## zincblende boron monoarsenide, point defect C_As, charge -1, no free-carrier scattering, 1e20 defects/cm³
PBEsol (partly with r2SCAN force constants) + T-matrix and Boltzmann transport results
remark: the same calculation in r2SCAN missed its lab check on dopants that give free carriers; from a small supercell, whose images affect the defect strongly
average phonon-defect relaxation rate 1/τ at 1.5 THz, force-constant change only: 0.013 ns⁻¹
average phonon-defect relaxation rate 1/τ at 2 THz, force-constant change only: 0.057 ns⁻¹
average phonon-defect relaxation rate 1/τ at 3 THz, force-constant change only: 0.63 ns⁻¹
average phonon-defect relaxation rate 1/τ at 4 THz, force-constant change only: 4.1 ns⁻¹
average phonon-defect relaxation rate 1/τ at 6 THz, force-constant change only: 21 ns⁻¹
average phonon-defect relaxation rate 1/τ at 8 THz, force-constant change only: 42 ns⁻¹

## gallium monoarsenide, point defect Mo_Ga, charge +1, 2 unpaired electrons, no free-carrier scattering, 1e20 defects/cm³
PBEsol (partly with r2SCAN force constants) + T-matrix and Boltzmann transport results
remark: the same calculation in r2SCAN missed its lab check on dopants that give free carriers; the defect's scattering is probably a little low; leaves out scattering by the defect's spin or reorientation; from a small supercell, whose images affect the defect strongly
average phonon-defect relaxation rate 1/τ at 0.5 THz, force-constant change only: 0.033 ns⁻¹
average phonon-defect relaxation rate 1/τ at 1 THz, force-constant change only: 0.78 ns⁻¹
average phonon-defect relaxation rate 1/τ at 1.5 THz, force-constant change only: 7.7 ns⁻¹
average phonon-defect relaxation rate 1/τ at 2 THz, force-constant change only: 31 ns⁻¹
average phonon-defect relaxation rate 1/τ at 3 THz, force-constant change only: 39 ns⁻¹
average phonon-defect relaxation rate 1/τ at 4 THz, force-constant change only: 8.5 ns⁻¹